Calculated properties

Crystal	Symmetry	Theory	Mean interband ε2 from 800 to 2500 nm
AuRh3La4	Pmm2	r2SCAN	28
Fe4Zn	I4/m	r2SCAN	22
Ni4S	P-421c	r2SCAN	40
CoYB	P4/nmm	r²SCAN+rVV10	20